First-principles data

* low-density amorphous SiO2, one CO molecule: r²SCAN on r²SCAN+rVV10 geometries (remark: not checked against measurements; the glass is a bond-switching model) E(host + gas) − E(host) − E(free gas) at the most stable site (median of 5 cells) -0.12 eV